Simulation summary

DFT (r2SCAN) gives the (101) surface plane of AgCu2SbSe4 (I-42m, no. 121) (half a plane of Ag termination above Se) an average surface stress (f_xx + f_yy)/2 (positive in tension) of -0.4 N/m. hybrid DFT (HSE06) gives a Sc dopant on a Mg site adjacent to an interstitial H atom in B1 magnesium oxide an association energy (isolated defects minus complex) for Fermi energy at the valence band edge of -0.35 eV, an association energy (isolated defects minus complex) for Fermi energy at mid-gap of -0.35 eV, an association energy (isolated defects minus complex) for Fermi energy at the conduction band edge of 1.04 eV and an association energy (isolated defects minus complex) for neutral defects of 3.41 eV. r2SCAN+U predicts that the (001) surface of CaFe3O(PO4)3 (P21/m) (ending in O over 3 O and, on the other side, ending in O over O and P) has an avg. surface energy γ_s of 0.82 J m-2, an offset of occupied surface levels above the VB edge of 0.72 eV and an isotropic part of the mean tensile surface stress of 2.4 N/m. hybrid DFT (HSE06) gives a N dopant on an O site adjacent to an O vacancy in anatase (titanium dioxide) (remark: N_O–v_O(+7) may not be converged; N_O–v_O(+1) is lower with its parts further apart; a level of N_O–v_O may be missing) a (7+/+) thermodynamic transition level above the valence band edge of 2.03 eV and a (7+/+) thermodynamic transition level below the conduction band edge of 1.62 eV. DFT (r2SCAN) predicts that the (100) surface plane of Pd-Al compound Pd5Al3 (Pbam, no. 55) (Pd termination above Al) has a work function of 4.46 eV. hybrid DFT (HSE06) predicts that the (100) surface plane of LaMnSbO (P4/nmm, no. 129) (LaMnSbO termination above LaMnSbO, from the bulk band edges) has an electron affinity χ of 2.64 eV. DFT (r2SCAN) gives the Ag_Cu + Cu_Ag antisite pair in AgCu2PS4 (Pmn2_1, no. 31) (charge: 0) a ΔE for site exchange of a nearby atom pair of 0.29 eV. DFT (r2SCAN) gives the (001) surface plane of Tm-Ir compound Tm3Ir (Pnma, no. 62) (Ir termination above Tm) an outward displacement of the outermost Ir atoms relative to the slab centre of -0.69 Å. hybrid DFT (HSE06) gives a Ge dopant on a P site in PtSi3P2 (P1, no. 1) (Wyckoff position 1a (0.44, 0.68, 0.33)) a (0/−) thermodynamic transition level above the valence band edge of 0.01 eV and a (0/−) thermodynamic transition level below the conduction band edge of 1.00 eV. r2SCAN with HSE06 band edges predicts that an O vacancy in double perovskite La2MgPtO6 (on the 4e position, fractional coordinates 0.34, 0.21, 0.04) (remark: further charges may be stable) has a zero-phonon line for electron capture in charge state +1 of 2.75 eV, a relaxation energy for electron capture in charge state +1 of 0.93 eV, an avg. phonon energy (e⁻ capture at q = +1) of 46 meV, a Huang–Rhys factor (lower bound) for electron capture in the +1 charge state of 20.2, a classical electron capture barrier for charge state +1 of 0.88 eV and a luminescence peak if a centre of charge +1 captures an electron radiatively of 1.82 eV. hybrid DFT (HSE06) predicts that the (001) surface plane of dolerophanite (copper oxysulfate) (O termination above S, from the bulk band edges) has an electron affinity χ of 6.32 eV. r2SCAN with HSE06 band edges predicts that LaTa3O9 (lanthanum tantalum oxide) (Pnma, no. 62) has a p-type Fermi-level pinning energy relative to the valence band maximum of 1.62 eV and an n-type pinning energy below the conduction band minimum of -0.02 eV. r2SCAN with HSE06 band edges gives a C dopant on a N site in YZn3N3 (yttrium zinc nitride) (P6_3/mmc, no. 194) (4f position, fractional coordinates 1/3, 2/3, 0.08) a (0/−) thermodynamic transition level above the valence band edge of 0.03 eV and a (0/−) thermodynamic transition level below the conduction band edge of 1.82 eV. DFT (r2SCAN) predicts that Ga and Mg on each other's sites in Mg6GaO8 (Fm-3m) (charge: 0) has a ΔE for site exchange of a nearby atom pair of 0.99 eV. DFT (r2SCAN) predicts that the (100) surface plane of U-Pt-Au compound UPt4Au (F-43m, no. 216) (half a plane of Au termination above 2 Pt) has an outward displacement of the outermost Au atoms relative to the slab centre of -0.26 Å. DFT (r2SCAN) gives the (110) surface plane of Tb3Si2S8I (C2/c, no. 15) (I termination above Tb) a surface energy σ of 0.38 J m-2. DFT (r2SCAN) gives the (001) surface of Sr2CaMg (P4mm) (ending in Sr over Ca and, on the other side, ending in Sr over Mg) an avg. surface energy γ_s of 0.38 J m-2 and an isotropic part of the mean tensile surface stress of 0.3 N/m. DFT (r2SCAN) gives the (100) surface plane of cubic Laves phase EuPt2 (half a plane of Eu termination above 2 Pt) a μ_loc (topmost Eu atoms) of 6.90 μB. DFT (r2SCAN) predicts that a neutral vanadium vacancy in tetragonal zircon bismuth vanadate (V-rich regime) has an unrelaxed E_form of 16.76 eV and a ΔM_tot of 1 μB. r2SCAN+rVV10 predicts that the (001) surface plane of ordered InSb0.5P0.5 (I-42d, no. 122) (half a plane of In termination above SbP) has a surface energy σ of 0.83 J m-2. DFT (r2SCAN) predicts that a neutral Cu vacancy in NdCu2Ge2 (neodymium copper germanide) (I4/mmm, no. 139) (Cu-rich regime) has an unrelaxed E_form of 0.94 eV and a ΔM_tot (excluding 4f moments) of 0.0 μB. r2SCAN+U gives the (010) surface plane of alpha-cobalt metavanadate (C2/m, no. 12) (half a plane of CoV2O6 termination above CoV2O6) a μ_loc (topmost Co atoms) of 2.53 μB. r2SCAN with HSE06 band edges gives an interstitial H atom in Sr7GeN6 (Pbcn, no. 60) a (+/−) thermodynamic transition level above the valence band edge of 2.03 eV and a (+/−) thermodynamic transition level below the conduction band edge of 0.13 eV. r2SCAN+rVV10 with HSE06 band edges predicts that interstitial Ti in Ba3TiS5 (I4/mcm) (in the growth that favours it most) (remark: further charges may be stable) has a formation energy in the +4 charge state with the Fermi level at the valence band maximum of -0.46 eV, a formation energy in the +3 charge state with the Fermi level at the valence band maximum of -0.68 eV, a formation energy in the +2 charge state with the Fermi level at the valence band maximum of 0.09 eV and a formation energy in the +1 charge state with the Fermi level at the valence band maximum of 1.46 eV. DFT (r2SCAN) predicts that the (103) surface plane of Th2N2Te (I4/mmm, no. 139) (N termination above Th2Te) has an outward displacement of the outermost N atoms relative to the slab centre of -0.10 Å. r2SCAN with HSE06 band edges predicts that a Cl dopant on an O site in Rb2Cd(SeO3)2 (R-3m, no. 166) has a number of unpaired electrons in the +1 charge state of 0.00, a number of unpaired electrons in the 0 charge state of 1 and a number of unpaired electrons in the -1 charge state of 0.00. r2SCAN with HSE06 band edges predicts that an In vacancy in silver indium tungstate (AgInW2O8) (P2/c, no. 13) has a free-to-bound emission linewidth at room temperature (electron capture in charge state -2) of 0.50 eV. DFT (r2SCAN) predicts that the (001) surface plane of chalcopyrite zinc silicon arsenide (half a plane of As termination above ZnSi, from the bulk band edges) has an ionisation energy of 5.40 eV. DFT (r2SCAN) predicts that the (10-11) surface plane of Sc4C (scandium carbide) (P-3m1, no. 164) (Sc termination above Sc and C) has a work function of 2.87 eV. r2SCAN with HSE06 band edges gives a vanadium dopant on an Al site in Al2GeSe (I-42d, no. 122) (growth conditions giving the lowest defect formation energy) an E_form (E_F at midgap) of 2.39 eV. r2SCAN+rVV10 gives an electron trapped by its own lattice distortion in barium hexathiohypodiphosphate (Ba2P2S6) (P2_1/c, no. 14) an energy gain upon self-trapping of 0.58 eV, a depth of the level below the bottom of the conduction band of 1.89 eV and a lattice distortion energy of 1.31 eV. r2SCAN with HSE06 band edges gives ordered Sn0.5Ge0.5O2 (Cmmm, no. 65) a p-type Fermi-level pinning energy relative to the valence band maximum of 0.93 eV and an n-type pinning energy below the conduction band minimum of -1.80 eV.